formula & symmetry & system & theory & remark & result \\
\hline
trigonal Sr2Bi2S5 & #164 & carriers: electrons & HSE06 & - & minimum eigenvalue of the electron effective mass tensor at the HSE06 level 0.46 m_e; m_e* (HSE06, heaviest direction) 1.83 m_e; conduction-band DOS effective mass from HSE06 0.57 m_e; assured electron density-of-states effective mass (HSE06) 0.57 m_e; HSE06 conduction-band complexity factor 0.9; assured N_v*K* for electrons (HSE06) 0.9 \\
tetragonal CuCd2GaTe4 & #82 & carriers: electrons & HSE06 & - & minimum eigenvalue of the electron effective mass tensor at the HSE06 level 0.10 m_e; m_e* (HSE06, heaviest direction) 0.10 m_e; assured electron density-of-states effective mass (HSE06) 0.09 m_e; HSE06 conduction-band complexity factor 0.9; assured N_v*K* for electrons (HSE06) 0.9; HSE06 minimum direct CB1–CB2 splitting near the CBM 1.39 eV \\
monoclinic Ag8InGa7O16 & #12 & carriers: electrons & HSE06 & - & minimum eigenvalue of the electron effective mass tensor at the HSE06 level 0.25 m_e; m_e* (HSE06, heaviest direction) 0.47 m_e; assured electron density-of-states effective mass (HSE06) 0.38 m_e; HSE06 conduction-band complexity factor 1; assured N_v*K* for electrons (HSE06) 1; HSE06 minimum direct CB1–CB2 splitting near the CBM 2.05 eV \\
tetragonal Zn5In2Te8 & #119 & carriers: electrons & HSE06 & - & minimum eigenvalue of the electron effective mass tensor at the HSE06 level 0.18 m_e; m_e* (HSE06, heaviest direction) 0.19 m_e; assured electron density-of-states effective mass (HSE06) 0.21 m_e; HSE06 conduction-band complexity factor 1.2; assured N_v*K* for electrons (HSE06) 1.2; HSE06 minimum direct CB1–CB2 splitting near the CBM 0.02 eV \\
double perovskite Ba2MgUO6 & - & - & HSE06 & or more & minimum eigenvalue of the electron effective mass tensor at the HSE06 level 50 m_e; m_e* (HSE06, heaviest direction) 50 m_e \\
monoclinic Sr4TiSn5O16 & #8 & carriers: electrons & HSE06 & - & minimum eigenvalue of the electron effective mass tensor at the HSE06 level 0.38 m_e; m_e* (HSE06, heaviest direction) 0.74 m_e; assured electron density-of-states effective mass (HSE06) 0.46 m_e; HSE06 conduction-band complexity factor 1; assured N_v*K* for electrons (HSE06) 1; HSE06 minimum direct CB1–CB2 splitting near the CBM 0.53 eV \\
TlY3O6 & Ia-3 & carriers: electrons & HSE06 & - & minimum eigenvalue of the electron effective mass tensor at the HSE06 level 0.37 m_e; m_e* (HSE06, heaviest direction) 0.37 m_e; assured electron density-of-states effective mass (HSE06) 0.36 m_e; HSE06 conduction-band complexity factor 1; assured N_v*K* for electrons (HSE06) 1; HSE06 minimum direct CB1–CB2 splitting near the CBM 2.08 eV \\
orthorhombic ZrTaN3 & #62 & carriers: electrons & HSE06 & - & minimum eigenvalue of the electron effective mass tensor at the HSE06 level 0.63 m_e; m_e* (HSE06, heaviest direction) 1.22 m_e; assured electron density-of-states effective mass (HSE06) 1.02 m_e; HSE06 conduction-band complexity factor 1.5; assured N_v*K* for electrons (HSE06) 1.5; HSE06 minimum direct CB1–CB2 splitting near the CBM 0.81 eV \\
monoclinic PrIO5 & #15 & carriers: electrons & HSE06 & without spin-orbit coupling & minimum eigenvalue of the electron effective mass tensor at the HSE06 level 0.34 m_e; m_e* (HSE06, heaviest direction) 1.04 m_e; assured electron density-of-states effective mass (HSE06) 0.58 m_e; HSE06 conduction-band complexity factor 1.1; assured N_v*K* for electrons (HSE06) 1.1; HSE06 minimum direct CB1–CB2 splitting near the CBM 1.92 eV \\
monoclinic HfSnO4 & #13 & carriers: electrons & HSE06 & - & minimum eigenvalue of the electron effective mass tensor at the HSE06 level 0.39 m_e; m_e* (HSE06, heaviest direction) 0.85 m_e; assured electron density-of-states effective mass (HSE06) 0.49 m_e; HSE06 conduction-band complexity factor 1; assured N_v*K* for electrons (HSE06) 1; HSE06 minimum direct CB1–CB2 splitting near the CBM 1.23 eV \\
half-Heusler ScNiSb & - & carriers: electrons & HSE06 & - & minimum eigenvalue of the electron effective mass tensor at the HSE06 level 0.60 m_e; m_e* (HSE06, heaviest direction) 0.60 m_e; assured electron density-of-states effective mass (HSE06) 2.09 m_e; HSE06 conduction-band complexity factor 6.5; assured N_v*K* for electrons (HSE06) 6.5; HSE06 minimum direct CB1–CB2 splitting near the CBM 1.78 eV \\
tetragonal Ba3SrTi4O12 & #107 & carriers: electrons & HSE06 & - & minimum eigenvalue of the electron effective mass tensor at the HSE06 level 0.46 m_e; m_e* (HSE06, heaviest direction) 8.87 m_e; assured electron density-of-states effective mass (HSE06) 1.15 m_e; HSE06 conduction-band complexity factor 2.3; assured N_v*K* for electrons (HSE06) 2.3; HSE06 minimum direct CB1–CB2 splitting near the CBM 0.35 eV \\
rhombohedral Y6UO12 & #148 & - & HSE06 & or more & minimum eigenvalue of the electron effective mass tensor at the HSE06 level 50 m_e; m_e* (HSE06, heaviest direction) 50 m_e \\
tetragonal ordered Cd0.5Zn0.5S & #115 & carriers: electrons & HSE06 & - & minimum eigenvalue of the electron effective mass tensor at the HSE06 level 0.19 m_e; m_e* (HSE06, heaviest direction) 0.20 m_e; assured electron density-of-states effective mass (HSE06) 0.19 m_e; HSE06 conduction-band complexity factor 1; assured N_v*K* for electrons (HSE06) 1; HSE06 minimum direct CB1–CB2 splitting near the CBM 1.91 eV \\
tetragonal Cd4BeSe5 & #82 & carriers: electrons & HSE06 & - & minimum eigenvalue of the electron effective mass tensor at the HSE06 level 0.14 m_e; m_e* (HSE06, heaviest direction) 0.15 m_e; assured electron density-of-states effective mass (HSE06) 0.14 m_e; HSE06 conduction-band complexity factor 0.9; assured N_v*K* for electrons (HSE06) 0.9; minimum direct CB1–CB2 splitting near the CBM (HSE06, up to 5 eV) 3.03 eV \\